SrMgH$_{4}$ in Cmc2$_{1}$, orthorhombic
functional: PW91
remark: doubtful: it includes the strain energy of another functional's geometry
formation energy: -0.42 eV/atom

AuIn in P4/mmm, started as Cmmm
functional: PBEsol
formation energy: -0.15 eV/atom
measured: AuIn (phase not stated): formation enthalpy = -10.8 kcal/mol, or -0.234 eV/atom (298.15 K)

HfSiC2 in P3m1
functional: PET-OMat-S (machine-learned potential)
formation energy: -0.12 eV/atom

GePbC$_{2}$ in P-6m2, hexagonal
functional: LDA
formation energy: 1.65 eV/atom

La$_{2}$RuInO$_{6}$ in I4/m, tetragonal
functional: PBEsol
formation energy: -2.32 eV/atom

Hf9Zr in P-6m2
functional: r2SCAN
remark: doubtful: it includes the strain energy of another functional's geometry
formation energy: 0.01 eV/atom

NaHgP in P6$_{3}$mc, hexagonal
functional: BLYP
formation energy: -0.36 eV/atom

ordered Ga$_{0.5}$Al$_{1.5}$O$_{3}$ in R32, rhombohedral
functional: PBEsol+D3
remark: doubtful: it includes the strain energy of another functional's geometry
formation energy: -2.83 eV/atom

CaBaH4 in P-6m2
functional: PET-MAD-S 1.6 (machine-learned potential)
formation energy: -0.51 eV/atom

tin nitride in P31c, trigonal
functional: SevenNet-l3i5 (machine-learned potential)
formation energy: 0.27 eV/atom

SnHgSe2 in P-6m2
functional: rev-vdW-DF2
remark: doubtful: it includes the strain energy of another functional's geometry
formation energy: -0.08 eV/atom

CsRbAgInBr$_{6}$ in F-43m, cubic
functional: PBEsol
formation energy: -1.27 eV/atom